Computed values

A C atom (bonded to 3 F and C) of intact adsorbed CF3COOH on Ir(111), with a quarter layer of O in fcc hollows (2×2) (coverage 0.98 per nm²) was studied in r²SCAN+rVV10 (remark: at best metastable, as a reacted form is lower; a bond of the surface opens), where its shortest C–F bond length equals 1.33 angstrom, its maximum C–F bond length equals 1.35 angstrom, its d(C–C) equals 1.55 angstrom and its height relative to the topmost heavy atom of the surface before adsorption equals 2.8 angstrom.
Within r²SCAN+rVV10, a C atom (bonded to 3 F and C; one of 2 alike) of intact adsorbed hexafluoroacetylacetone (enol) on clean NiSi(010) (Pnma setting, b the shortest axis) (adsorbed at an areal density of 0.89/nm²) (remark: the thin slab distorts; the surface is metastable, as it has a lower form) is found to have a shortest C–F bond length of 1.34 angstrom, a maximum C–F bond length of 1.35 angstrom, a d(C–C) of 1.51 angstrom and a height relative to the topmost heavy atom of the surface before adsorption of 3.0 angstrom.
Within r²SCAN+rVV10, a C atom (bonded to 2 F and C, and to Cu of the surface; one of 2 alike) of intact adsorbed hexafluorobutadiene on clean Cu(111) (adsorbed at an areal density of 1.14/nm²) is found to have a shortest C–F bond length of 1.36 angstrom, a maximum C–F bond length of 1.38 angstrom, a d(C–C) of 1.50 angstrom, a C–Cu bond length to the surface of 2.03 angstrom and a height relative to the topmost heavy atom of the surface before adsorption of 2.1 angstrom.
A C atom (bonded to 3 F and C; one of 2 alike) of intact adsorbed hexafluoroacetylacetone (enol) on bare monoclinic ZrO2(-111) (coverage 0.75 per nm²) was studied in r²SCAN+rVV10 (remark: at best metastable, as a reacted form is lower), where its shortest C–F bond length equals 1.33 angstrom, its maximum C–F bond length equals 1.34 angstrom, its d(C–C) equals 1.55 angstrom and its height relative to the topmost heavy atom of the surface before adsorption equals 2.2 angstrom.
Within r²SCAN+rVV10, a C atom (in C5H2F6O2; bonded to 3 F and C; one of 2 alike) of reacted hexafluoroacetylacetone (enol) (turned into C6H5F6O2 (with CH3 from the slab, on Si)) on amorphous SiO2 with a surface Si-CH3 density of 4.1 nm⁻² (adsorbed at an areal density of 0.69/nm²) (remark: one small patch, and a learned potential made the glass; other products may be lower) is found to have a shortest C–F bond length of 1.34 angstrom, a maximum C–F bond length of 1.35 angstrom, a d(C–C) of 1.51 angstrom and a height relative to the topmost heavy atom of the surface before adsorption of -0.9 angstrom.
Within r²SCAN+rVV10, a C atom (bonded to 2 F and C, and to Mo of the surface) of intact adsorbed hexafluorobutadiene on clean Mo(110) (adsorbed at an areal density of 0.89/nm²) (remark: at best metastable, as a reacted form is lower) is found to have a shortest C–F bond length of 1.36 angstrom, a maximum C–F bond length of 1.39 angstrom, a d(C–C) of 1.52 angstrom, a C–Mo bond length to the surface of 2.13 angstrom and a height relative to the topmost heavy atom of the surface before adsorption of 2.1 angstrom.
A C atom (in C4F5; bonded to 2 F and C) of reacted hexafluorobutadiene (split into C4F5 (on Hf and O) and F (on Hf)) on bare monoclinic HfO2(-111) (coverage 0.76 per nm²) was studied in r²SCAN+rVV10 (remark: other products may be lower), where its shortest C–F bond length equals 1.30 angstrom, its maximum C–F bond length equals 1.31 angstrom, its d(C–C) equals 1.30 angstrom and its height relative to the topmost heavy atom of the surface before adsorption equals 4.0 angstrom.
A C atom (in C5HF6O2, which has no bond to the surface; bonded to 3 F and C; one of 2 alike) of reacted hexafluoroacetylacetone (enol) (split into C5HF6O2 (with no bond to the surface) and H (on N)) on amorphous Si2N2O with 1.7 NH2, 3.4 OH and 3.4 NH per nm² (adsorbed at an areal density of 0.85/nm²) was studied in r²SCAN+rVV10 (remark: one small patch, and a learned potential made the glass; the surface is metastable, as it has a lower form; other products may be lower), where its shortest C–F bond length equals 1.34 angstrom, its maximum C–F bond length equals 1.35 angstrom, its d(C–C) equals 1.54 angstrom and its height relative to the topmost heavy atom of the surface before adsorption equals 2.0 angstrom.
A C atom (in C2F3O2, which has no bond to the surface; bonded to 3 F and C) of reacted CF3COOH (split into C2F3O2 (with no bond to the surface) and H (on N)) on β-Si3N4(0001) surface with 6.0 NH2 and 6.0 NH groups per nm² (adsorbed at an areal density of 0.67/nm²) was studied in r²SCAN+rVV10 (remark: other products may be lower), where its shortest C–F bond length equals 1.34 angstrom, its maximum C–F bond length equals 1.36 angstrom, its d(C–C) equals 1.56 angstrom and its height relative to the topmost heavy atom of the surface before adsorption equals 2.6 angstrom.
Within r²SCAN+rVV10, a C atom (in C5H6F3O2; bonded to 3 F and C) of reacted trifluoroacetylacetone (enol) (turned into C5H6F3O2 (with H from the slab, on Si)) on H-covered Si(100)-p(2×1) with all dimers doubly occupied (one H per dimer Si) (adsorbed at an areal density of 0.85/nm²) (remark: other products may be lower) is found to have a shortest C–F bond length of 1.34 angstrom, a maximum C–F bond length of 1.35 angstrom, a d(C–C) of 1.53 angstrom and a height relative to the topmost heavy atom of the surface before adsorption of 2.9 angstrom.
Within r²SCAN+rVV10, a C atom (bonded to 2 F and C, and to Co of the surface; one of 2 alike) of intact adsorbed hexafluorobutadiene on clean Co(0001) (adsorbed at an areal density of 1.19/nm²) is found to have a shortest C–F bond length of 1.36 angstrom, a maximum C–F bond length of 1.37 angstrom, a d(C–C) of 1.47 angstrom, a C–Co bond length to the surface of 1.90 angstrom and a height relative to the topmost heavy atom of the surface before adsorption of 2.0 angstrom.
Within r²SCAN+rVV10, a C atom (bonded to 3 F and C) of intact adsorbed CF3COOH on clean (001) face of TiSi2 in the C54 structure (adsorbed at an areal density of 0.64/nm²) (remark: the thin slab distorts; the surface is metastable, as it has a lower form) is found to have a shortest C–F bond length of 1.34 angstrom, a maximum C–F bond length of 1.35 angstrom, a d(C–C) of 1.52 angstrom and a height relative to the topmost heavy atom of the surface before adsorption of 3.0 angstrom.
A C atom (bonded to 2 F and C, and to O of the surface) of intact adsorbed hexafluorobutadiene on Ru(0001)-(2×2) with 0.25 ML of O in hcp sites (adsorbed at an areal density of 0.99/nm²) was studied in r²SCAN+rVV10 (remark: at best metastable, as a reacted form is lower; a bond of the surface opens), where its shortest C–F bond length equals 1.35 angstrom, its maximum C–F bond length equals 1.37 angstrom, its d(C–C) equals 1.55 angstrom, its C–O bond length to the surface equals 1.35 angstrom and its height relative to the topmost heavy atom of the surface before adsorption equals 1.4 angstrom.